MgLi2TiS4 [I-42m] | MACE-MPA-0 (machine-learned potential) | lowest ω_opt(Γ) (< 0 if imaginary) 106.6 cm^-1
Ga2CS [I-42d], at the lattice parameters of Al2CS | TASK | reciprocal of the direction-averaged inverse hole effective mass 0.371 m_e